{"formula": "Cd3Zn3SeTe5", "sg": "P1", "case": "In substituting for Cd (site 2 of 3), 1 in 6", "xc": "DFT (PBEsol)", "remark": "doubtful", "energy of substitution [eV]": 0.8}
{"formula": "Nb2Ni2GeSi", "sg": "P4mm", "case": "Ta-on-Nb substitution (Ta_Nb) (next to 4 Ge, 4 Nb, 4 Ni and 1 Si), 1 in 8", "xc": "r2SCAN meta-GGA", "energy of substitution [eV]": 0.3}
{"formula": "PtSe2", "sg": "R-3m", "case": "Rh substituting for Pt, 1 in 8", "xc": "PET-OMat-S (machine-learned potential)", "remark": "doubtful: it includes the strain energy of another functional's geometry", "energy of substitution [eV]": 0.0}
{"formula": "K2MgH4Cr2O10", "sg": "P-1", "case": "Ta-on-Cr substitution (Ta_Cr), 1 in 6", "xc": "r2SCAN+rVV10", "remark": "doubtful: it includes the strain energy of another functional's geometry", "energy of substitution [eV]": -0.6}
{"formula": "SrMg2PtSi", "sg": "I4mm", "case": "Ag-on-Pt substitution (Ag_Pt), 1 in 5", "xc": "AM05", "remark": "doubtful: it includes the strain energy of another functional's geometry", "energy of substitution [eV]": 1.3}
{"formula": "La2Ni3CuAs4", "sg": "P-4m2", "case": "Pt-on-Cu substitution (Pt_Cu), 1 in 4", "xc": "r2SCAN meta-GGA", "energy of substitution [eV]": -0.5}
{"formula": "L12 NbRu3", "sg": "Pm-3m", "case": "Sc-on-Nb substitution (Sc_Nb), 1 in 8", "xc": "PET-OMat-S (machine-learned potential)", "energy of substitution [eV]": 0.4}
{"formula": "Ta2CrS5Se", "sg": "Cm", "case": "P substituting for Se, 1 in 4", "xc": "r2SCAN+D3(BJ)", "energy of substitution [eV]": 1.5}
{"formula": "C40 chromium disilicide", "case": "Ta-on-Cr substitution (Ta_Cr), 1 in 9", "xc": "DFT (PBEsol)", "remark": "doubtful", "energy of substitution [eV]": 0.5}
{"formula": "stannite CZGSe", "case": "Sb-on-Ge substitution (Sb_Ge), 1 in 4", "xc": "DFT-LDA", "remark": "doubtful: it includes the strain energy of another functional's geometry", "energy of substitution [eV]": 1.1}
{"formula": "MoFeIr6", "sg": "P4/mmm", "case": "Nb-on-Mo substitution (Nb_Mo), 1 in 4", "xc": "DFT-LDA", "remark": "not the ground state; doubtful: it includes the strain energy of another functional's geometry", "energy of substitution [eV]": -0.9}
{"formula": "PbSnSe2", "sg": "R-3m", "case": "Br-on-Se substitution (Br_Se) (next to 6 Pb), 1 in 16", "xc": "optB86b-vdW", "remark": "doubtful: it includes the strain energy of another functional's geometry", "energy of substitution [eV]": -0.2}
{"formula": "α-copper indium selenide", "case": "Ag-on-Cu substitution (Ag_Cu), 1 in 10", "xc": "vdW-DF3-opt1", "remark": "doubtful: it includes the strain energy of another functional's geometry", "energy of substitution [eV]": 0.2}
{"formula": "Fr2NaFeCl6", "sg": "Fm-3m", "case": "Mg substituting for Fe, 1 in 4", "xc": "r2SCAN meta-GGA", "energy of substitution [eV]": -1.3}
{"formula": "La2Pt2In", "sg": "P4/mbm", "case": "Pb-on-In substitution (Pb_In), 1 in 6", "xc": "PET-OMat-S (machine-learned potential)", "energy of substitution [eV]": 0.2}
{"formula": "gold(III) oxide chloride", "sg": "R-3", "case": "H-on-O substitution (H_O), 1 in 12", "xc": "N12", "remark": "doubtful: it includes the strain energy of another functional's geometry", "energy of substitution [eV]": 1.3}
{"formula": "TaRh2Zn", "sg": "I4/mmm", "case": "Ga-on-Zn substitution (Ga_Zn), 1 in 8", "xc": "PET-OMAD-S (machine-learned potential)", "energy of substitution [eV]": -0.4}
{"formula": "Hf5Sn3", "sg": "P63/mcm", "case": "Nb substituting for Hf (8-fold site), 1 in 20", "xc": "OFR2", "remark": "doubtful: it includes the strain energy of another functional's geometry", "energy of substitution [eV]": 0.1}
{"formula": "Mg3RuPd2Sn3", "sg": "P-62m", "case": "Ga-on-Sn substitution (Ga_Sn), 1 in 9", "xc": "TM", "remark": "doubtful: it includes the strain energy of another functional's geometry", "energy of substitution [eV]": 0.1}
{"formula": "V3Al", "sg": "Pm-3n", "case": "Ti-on-Al substitution (Ti_Al), 1 in 8", "xc": "PET-OMat-S (machine-learned potential)", "energy of substitution [eV]": 0.7}
{"formula": "Nb3S4", "sg": "P63/m", "case": "Ir-on-Nb substitution (Ir_Nb), 1 in 12", "xc": "PET-OMat-S (machine-learned potential)", "energy of substitution [eV]": 3.0}
{"formula": "α-PbO2-type stannic oxide", "sg": "Pbcn", "case": "Be-on-Sn substitution (Be_Sn), 1 in 8", "xc": "r2SCAN meta-GGA", "energy of substitution [eV]": 3.7}
{"formula": "La5Sn3O", "sg": "P63/mcm", "case": "Si substituting for Sn, 1 in 12", "xc": "DFT (PBEsol)", "energy of substitution [eV]": 0.4}
{"formula": "LuPt2Si2", "sg": "P4/nmm", "case": "Hf substituting for Lu, 1 in 8", "xc": "N12", "remark": "doubtful: it includes the strain energy of another functional's geometry", "energy of substitution [eV]": 0.9}
{"formula": "HgCr2Se4", "sg": "I41/amd", "case": "Al substituting for Hg, 1 in 4", "xc": "r2SCAN meta-GGA", "energy of substitution [eV]": -1.2}
{"formula": "NiAs-type PtSn", "case": "Cu-on-Sn substitution (Cu_Sn), 1 in 16", "xc": "HSE06 hybrid DFT", "energy of substitution [eV]": 1.5}
{"formula": "pyrite platinum dinitride", "case": "Bi-on-Pt substitution (Bi_Pt), 1 in 8", "xc": "WC", "remark": "doubtful: it includes the strain energy of another functional's geometry", "energy of substitution [eV]": 3.9}
{"formula": "Ba2CaRuO6", "sg": "Fm-3m", "case": "Cd substituting for Ca, 1 in 4", "xc": "DFT (PBEsol)", "remark": "not the ground state", "energy of substitution [eV]": 4.5}
{"formula": "TiPtS4", "sg": "P-3m1", "case": "Cl-on-S substitution (Cl_S) (next to 3 Ti), 1 in 16", "xc": "r2SCAN+D3(BJ)", "energy of substitution [eV]": -0.6}
{"formula": "NbW6Mo", "sg": "Cmmm", "case": "Ta substituting for Nb, 1 in 4", "xc": "r2SCAN+SOC", "remark": "doubtful: it includes the strain energy of another functional's geometry", "energy of substitution [eV]": -0.2}
{"formula": "zirconium(IV) sulfide", "sg": "P63mc", "case": "As-on-S substitution (As_S) (site 1 of 2), 1 in 16", "xc": "PET-OMat-S+D3(BJ) (machine-learned potential)", "energy of substitution [eV]": 2.8}
{"formula": "Hf4Zr3N8", "sg": "C2/m", "case": "W substituting for Zr (site 2 of 2), 1 in 6", "xc": "r2SCAN+D3(BJ)", "remark": "doubtful: it includes the strain energy of another functional's geometry", "energy of substitution [eV]": 4.1}